| Crystal | Functional | Remark | d_NN(Al) at the step foot [angstrom] | Absolute Hirshfeld spin moment at the foot of the step [μB] |
|---|---|---|---|---|
| a single Zr adatom at an A step (with a square microfacet) of Al(111) | r²SCAN+rVV10 | the adatom is metastable, as it's lower once it enters or rearranges the surface | 2.72 | 0.00 |